Within PBEsol, the [001]-oriented step edge on the (110) face of nickel monoaluminide (Pm$\bar{3}$m, cubic) (one-layer step without reconstruction, taken from a (210) vicinal with 6.1 Å terraces, most stable PBEsol edge at the centre of the chemical potential window, lowest coordination at Al (CN 8), 0.5 more Al per period along the step than bulk and terraces account for) (remark: such dipoles came out smaller than the few measured ones) is found to have a step dipole moment per repeat unit (positive when it reduces the work function) of 0.222 D.